First-principles data

F on C's site next to interstitial F in 4H-SiC (space group P63mc) (4H polytype, charge +1, spin 1/2, on the quasi-cubic site of C, about C1 symmetry, nucleus: Si with 4 C at 1.89 to 1.91 Å, 3.26 Å from the atom with the most spin) was studied in r2SCAN on HSE06 geometries (remark: probably depends on the cell's size; the isotropic part lacks core polarization), where its isotropic ²⁹Si hyperfine parameter A<sub>iso</sub> equals -130 MHz and its ²⁹Si dipolar hyperfine coupling T (A∥ = a<sub>iso</sub> + 2T) equals -0.40 MHz.

Within r2SCAN on HSE06 geometries, a substitutional gold dopant adjacent to an oxygen interstitial defect (Au<sub>Si</sub>–O<sub>i</sub>) in diamond cubic Si (charge 0, spin 1/2, about Cs symmetry, nucleus: Si with 4 Si at 2.33 to 2.36 Å, 4.72 Å from the atom with the most spin, mean of 2 alike) (remark: the isotropic part lacks core polarization) is found to have an isotropic ²⁹Si hyperfine parameter A<sub>iso</sub> of -12.4 MHz and a ²⁹Si dipolar hyperfine coupling T (A∥ = a<sub>iso</sub> + 2T) of -2.57 MHz.

A native silicon interstitial (Si<sub>i</sub>) in zinc-blende Si<sub>0.5</sub>Ge<sub>0.5</sub> (an ordered alloy, charge +1, spin 1/2, about C1 symmetry, nucleus: Si with 3 Ge at 2.35 to 2.49 Å and 1 Si at 2.41 Å, with the most spin) was studied in DD-PBE0 on HSE06 geometries (remark: this charge is never the stable one; sensitive to the k-mesh; rough, as it's sensitive to the k-mesh; the isotropic part lacks core polarization), where its isotropic ²⁹Si hyperfine parameter A<sub>iso</sub> equals -72.8 MHz and its ²⁹Si dipolar hyperfine coupling T (A∥ = a<sub>iso</sub> + 2T) equals -39.1 MHz.

A hydrogen interstitial defect adjacent to an oxygen interstitial defect (H<sub>i</sub>–O<sub>i</sub>) in β-Si<sub>3</sub>N<sub>4</sub> (charge 0, spin 1/2, about C1 symmetry, nucleus: Si with 4 N at 1.71 to 1.75 Å, 2.94 Å from the atom with the most spin) was studied in r2SCAN on HSE06 geometries (remark: this charge is never the stable one; the isotropic part lacks core polarization), where its isotropic ²⁹Si hyperfine parameter A<sub>iso</sub> equals 10.2 MHz and its ²⁹Si dipolar hyperfine coupling T (A∥ = a<sub>iso</sub> + 2T) equals -0.81 MHz.

Within PBEsol on HSE06 geometries, a boron atom occupying a silicon lattice site (B<sub>Si</sub>) in Si<sub>2</sub>N<sub>2</sub>O (space group Cmc2<sub>1</sub>) (charge +1, spin 1, about C1 symmetry, nucleus: Si with 1 O at 1.61 Å and 3 N at 1.70 to 1.82 Å, 3.4 Å from the atom with the most spin, mean of 2 alike) (remark: the isotropic part lacks core polarization) is found to have an isotropic ²⁹Si hyperfine parameter A<sub>iso</sub> of 9.25 MHz and a ²⁹Si dipolar hyperfine coupling T (A∥ = a<sub>iso</sub> + 2T) of -0.15 MHz.

Within DD-PBE0 on HSE06 geometries, a hydrogen interstitial defect (H<sub>i</sub>) in α-quartz SiO<sub>2</sub> (charge 0, spin 1/2, about C2 symmetry, nucleus: Si with 4 O at 1.61 Å, 2.81 Å from the atom with the most spin, mean of 2 alike) (remark: this charge is never the stable one; the isotropic part lacks core polarization) is found to have an isotropic ²⁹Si hyperfine parameter A<sub>iso</sub> of 1.53 MHz and a ²⁹Si dipolar hyperfine coupling T (A∥ = a<sub>iso</sub> + 2T) of -0.65 MHz.